Vanadium replacing C in Si₂CN₄ (Aea2) was studied in r2SCAN, where its distance from the V atom to its nearest neighbour, N (charge -2) equals 1.74 Å, its displacement of the V atom from the lattice site (charge -2) equals 1.18 Å, its distance from the V atom to its nearest neighbour, N (charge -3) equals 1.71 Å and its displacement of the V atom from the lattice site (charge -3) equals 1.30 Å.